Simulation summary

PdIr$_{2}$O$_{6}$ in P321
functional: r2SCAN
Pd 4d orbital occupancy per atom: 8.0
band center ε_4d − E$_{VBM}$ of occupied Pd states: -4.54 eV
Ir 5d orbital occupancy per atom: 6.7
band center ε_5d − E$_{VBM}$ of occupied Ir states: -3.84 eV
O 2p orbital occupancy per atom: 4.8
band center ε_2p − E$_{VBM}$ of occupied O states: -5.02 eV

Ti$_{3}$Pt$_{2}$Ga$_{3}$ in P$\bar{6}$2m
functional: r2SCAN
Ti 3d orbital occupancy per atom: 2.9
occupied Ti 3d band centre relative to E$_{F}$: -2.21 eV
Pt 5d orbital occupancy per atom: 8.8
occupied Pt 5d band centre relative to E$_{F}$: -4.42 eV
Ga 4s orbital occupancy per atom: 1.2
occupied Ga 4s band centre relative to E$_{F}$: -6.57 eV

CaSc$_{2}$PaS$_{6}$ in R3
functional: r2SCAN
Sc 3d orbital occupancy per atom: 1.6
Pa 6d orbital occupancy per atom: 2.3
Pa 5f orbital occupancy per atom: 1.8
band center ε_5f − E$_{VBM}$ of occupied Pa states: -1.26 eV
S 3p orbital occupancy per atom: 4.8
band center ε_3p − E$_{VBM}$ of occupied S states: -3.53 eV

LaAlTe$_{3}$ in C2/m
functional: r²SCAN+rVV10
La 5d orbital occupancy per atom: 1.8
La 4f orbital occupancy per atom: 0.2
band center ε_4f − E$_{VBM}$ of occupied La states: -1.44 eV
Al 3p orbital occupancy per atom: 1.8
Te 5s orbital occupancy per atom: 1.7
band center ε_5s − E$_{VBM}$ of occupied Te states: -10.83 eV

MnCo$_{2}$ in C2/m
functional: r2SCAN
Mn 3d orbital occupancy per atom: 5.8
occupied Mn 3d band centre relative to E$_{F}$: -2.22 eV
Co 3d orbital occupancy per atom: 7.7
occupied Co 3d band centre relative to E$_{F}$: -2.86 eV

Y$_{4}$PtSn$_{8}$ in Pmm2
functional: r2SCAN
Y 4d orbital occupancy per atom: 2.2
occupied Y 4d band centre relative to E$_{F}$: -2.19 eV
Pt 5d orbital occupancy per atom: 9.1
occupied Pt 5d band centre relative to E$_{F}$: -3.82 eV
Sn 5s orbital occupancy per atom: 1.4
occupied Sn 5s band centre relative to E$_{F}$: -7.41 eV

Y$_{5}$Co$_{2}$Au$_{2}$ in P$\bar{1}$
functional: r2SCAN
Y 4d orbital occupancy per atom: 2.1
occupied Y 4d band centre relative to E$_{F}$: -1.83 eV
Co 3d orbital occupancy per atom: 7.9
occupied Co 3d band centre relative to E$_{F}$: -1.84 eV
Au 5d orbital occupancy per atom: 9.6
occupied Au 5d band centre relative to E$_{F}$: -5.10 eV

Y3MgPt8 in R3m
functional: r2SCAN
Y 4d orbital occupancy per atom: 2.1
occupied Y 4d band centre relative to E$_{F}$: -3.15 eV
Pt 5d orbital occupancy per atom: 9.0
occupied Pt 5d band centre relative to E$_{F}$: -3.60 eV

AcFeO$_{3}$ in Imma
functional: r²SCAN+U
O 2p orbital occupancy per atom: 4.9
band center ε_2p − E$_{VBM}$ of occupied O states: -2.44 eV

AuSb$_{2}$H$_{4}$F$_{16}$ in P$\bar{1}$
functional: r²SCAN+rVV10
Au 5d orbital occupancy per atom: 9.2
band center ε_5d − E$_{VBM}$ of occupied Au states: -1.89 eV
Sb 5s orbital occupancy per atom: 0.6
band center ε_5s − E$_{VBM}$ of occupied Sb states: -8.55 eV
Sb 5p orbital occupancy per atom: 0.8
band center ε_5p − E$_{VBM}$ of occupied Sb states: -5.19 eV

Pd$_{3}$In$_{2}$Sb in Cmcm
functional: r2SCAN
Pd 4d orbital occupancy per atom: 9.3
occupied Pd 4d band centre relative to E$_{F}$: -3.35 eV
In 5s orbital occupancy per atom: 1.3
occupied In 5s band centre relative to E$_{F}$: -5.45 eV
In 5p orbital occupancy per atom: 1.8
occupied In 5p band centre relative to E$_{F}$: -3.15 eV

C10H16O5 in P1
functional: r²SCAN+rVV10
C 2p orbital occupancy per atom: 2.7
band center ε_2p − E$_{VBM}$ of occupied C states: -4.63 eV
H 1s orbital occupancy per atom: 0.7
band center ε_1s − E$_{VBM}$ of occupied H states: -4.73 eV
O 2p orbital occupancy per atom: 4.5
band center ε_2p − E$_{VBM}$ of occupied O states: -3.31 eV

La$_{4}$SeBr$_{5}$ in C2/m
functional: r²SCAN+rVV10
La 5d orbital occupancy per atom: 2.1
occupied La 5d band centre relative to E$_{F}$: -3.10 eV
La 4f orbital occupancy per atom: 0.2
occupied La 4f band centre relative to E$_{F}$: -2.61 eV
Se 4p orbital occupancy per atom: 4.1
occupied Se 4p band centre relative to E$_{F}$: -4.76 eV

BiInCl$_{6}$ in C2
functional: r²SCAN+rVV10
Bi 6s orbital occupancy per atom: 2.0
band center ε_6s − E$_{VBM}$ of occupied Bi states: -8.63 eV
Bi 6p orbital occupancy per atom: 1.8
In 5s orbital occupancy per atom: 0.8
band center ε_5s − E$_{VBM}$ of occupied In states: -6.32 eV
In 5p orbital occupancy per atom: 1.4

NaBiSn$_{2}$S$_{4}$ in Fmm2
functional: r2SCAN
S 3p orbital occupancy per atom: 4.7
occupied S 3p band centre relative to E$_{F}$: -3.73 eV

Pd8Pt2Sb in C2/m
functional: r2SCAN
Sb 5p orbital occupancy per atom: 3.0
occupied Sb 5p band centre relative to E$_{F}$: -4.92 eV

sodium hexachloromolybdate(III) (Na$_{3}$MoCl$_{6}$) in P$\bar{3}$1c
functional: r²SCAN+U+rVV10
Mo 4d orbital occupancy per atom: 4.5
band center ε_4d − E$_{VBM}$ of occupied Mo states: -2.42 eV
Cl 3p orbital occupancy per atom: 5.6
band center ε_3p − E$_{VBM}$ of occupied Cl states: -2.06 eV

V4Co2Ir3 in C2/m
functional: r2SCAN
V 3d orbital occupancy per atom: 3.9
occupied V 3d band centre relative to E$_{F}$: -2.14 eV
Co 3d orbital occupancy per atom: 7.8
occupied Co 3d band centre relative to E$_{F}$: -2.07 eV
Ir 5d orbital occupancy per atom: 7.9
occupied Ir 5d band centre relative to E$_{F}$: -3.73 eV

Sr$_{2}$OBrCl in C2/m
functional: r²SCAN+rVV10
O 2p orbital occupancy per atom: 5.4
band center ε_2p − E$_{VBM}$ of occupied O states: -0.34 eV
Br 4p orbital occupancy per atom: 5.7
band center ε_4p − E$_{VBM}$ of occupied Br states: -2.33 eV
Cl 3p orbital occupancy per atom: 5.8
band center ε_3p − E$_{VBM}$ of occupied Cl states: -2.68 eV

Na$_{3}$Cd$_{2}$PtO$_{6}$ in C2/m
functional: r2SCAN
Cd 4d orbital occupancy per atom: 9.9
occupied Cd 4d band centre relative to E$_{F}$: -6.86 eV
Pt 5d orbital occupancy per atom: 7.4
occupied Pt 5d band centre relative to E$_{F}$: -3.99 eV
O 2p orbital occupancy per atom: 5.1
occupied O 2p band centre relative to E$_{F}$: -2.56 eV

PbGd$_{2}$Si$_{2}$S$_{8}$ in Cc
functional: r2SCAN
Si 3p orbital occupancy per atom: 2.2
S 3p orbital occupancy per atom: 4.7
band center ε_3p − E$_{VBM}$ of occupied S states: -2.21 eV

Ti$_{2}$TaC$_{2}$ in C2/c
functional: r2SCAN
Ti 3d orbital occupancy per atom: 2.8
occupied Ti 3d band centre relative to E$_{F}$: -2.46 eV
Ta 5d orbital occupancy per atom: 3.8
C 2p orbital occupancy per atom: 3.4
occupied C 2p band centre relative to E$_{F}$: -3.91 eV

Sc2RhGa5 in I4/mmm
functional: r2SCAN
Ga 4p orbital occupancy per atom: 2.1
occupied Ga 4p band centre relative to E$_{F}$: -3.69 eV

LaAu$_{2}$Zn$_{4}$ in Cmmm
functional: r2SCAN
Zn 3d orbital occupancy per atom: 10
occupied Zn 3d band centre relative to E$_{F}$: -7.65 eV